{"compound": "Zn₂GeTe₄(101) surface", "space_group": "I4̄2m", "system": "10.6 Å thin film", "method": "HSE06", "theoretical E_g^dir [eV]": 1.854}
{"compound": "AlSiCN(112̄0) surface", "space_group": "P3m1", "system": "9.3 Å thin film", "method": "HSE06", "theoretical E_g^dir [eV]": 3.412}